Cu2ZnZrSe4 (I-42m) was studied in PBEsol, where its lowest zone-centre optic mode frequency (negative when imaginary) equals 44.55 1/cm.

Within SevenNet-l3i5 (machine-learned potential), Cs2KZrOH5 (I4mm) is found to have a lowest zone-centre optic mode frequency (negative when imaginary) of -54.48 1/cm.

scheelite-type CaMoO4 (I41/a) (+1.5% uniaxial strain along [110]) was studied in HSE06, where its lowest zone-centre optic mode frequency (negative when imaginary) equals 116.4 1/cm.

Y2Rh3Zn (R-3m, #166) was studied in PBEsol, where its lowest zone-centre optic mode frequency (negative when imaginary) equals 66.11 1/cm, its phonon contribution to the basal-plane electrical resistivity at 300 K equals 35.30 μΩ-cm, its c-axis ρe-ph at 300 K equals 24.23 μΩ-cm, its electron-phonon interaction constant lambda equals 0.502 and its electron mean free path at 300 K equals 4.923 nm.

stannite Cu2ZnSiTe4 (I-42m, #121) was studied in PET-OMat-S (machine-learned potential), where its lowest zone-centre optic mode frequency (negative when imaginary) equals 53.06 1/cm.

Within MACE-MPA-0 (machine-learned potential), Ti3N4 (C2/m, #12) is found to have a lowest zone-centre optic mode frequency (negative when imaginary) of 106.4 1/cm.

Mg2NbIn (P4/mmm, #123) was studied in SOGGA11, where its lowest zone-centre optic mode frequency (negative when imaginary) equals 133.6 1/cm.

Within r2SCAN, Mg2Cd3S5 (R3m, #160) is found to have a lowest zone-centre optic mode frequency (negative when imaginary) of 31.49 1/cm, a ⟨ε∞⟩ of 4.707, a zero-frequency electronic refractive index (directional average) of 2.170 and a signed birefringence (nε − nω) of -0.013.

PdCu (C2/m) (on the lattice of PdAu) was studied in PET-MAD-S 1.6 (machine-learned potential), where its lowest zone-centre optic mode frequency (negative when imaginary) equals 69.36 1/cm.

wurtzite AlN (P63mc) was studied in r2SCAN, where its lowest zone-centre optic mode frequency (negative when imaginary) equals 249.5 1/cm, its mean phonon thermal conductivity κph at a temperature of 300 K equals 332.8 W/m·K, its 300 K lattice thermal conductivity (LTC) transverse to the c axis equals 344.8 W/m·K, its c-axis lattice thermal conductivity at 300 K equals 308.9 W/m·K and its Tr(κL)/3 at 300 K with zero isotopic mass variance equals 333.2 W/m·K. In the lab, it shows a thermal conductivity of 180 W/(m K) (substrate ceramic), a thermal conductivity of 2.5 W/(cm K), or 250 W/(m K) (single crystal, 300 K, grown by sublimation) and a thermal conductivity of 180 W/(m K) (wurtzite, ceramic).

GaAlB3N5 (R3m) (at 5 GPa) was studied in HSE06, where its lowest zone-centre optic mode frequency (negative when imaginary) equals 128.6 1/cm.

alpha′-Ag3In (+3.38% shear, axes [001] and [110]) was studied in HISS, where its lowest zone-centre optic mode frequency (negative when imaginary) equals 93.27 1/cm.